First-principles data

crystal; symmetry; method; result; expt.
AgZn₂GaS₂Se₂; Cm, #8; LMBJ; calculated lowest direct bandgap 1.418 eV; -
MgGa2SnN4; Pmm2; HSE; "crystallographic density D_x 5.856 g/cm3; average nearest-neighbor distance ⟨d_NN⟩ 1.978 Å; cell parameter a 3.455 Å; b 4.542 Å; lattice parameter c 6.116 Å; mean distance between the gallium site and the 5 closest atoms 2.120 Å"; -
wadsleyite (Mg2SiO4); Imma; evGW0@r2SCAN; calculated lowest direct bandgap 8.126 eV; Mg2SiO4 (forsterite, Pnma): band gap = 7.8 eV
PtZn7; Fm-3m; GGA-PBEsol; ΔH_f -0.16 eV atom⁻¹; -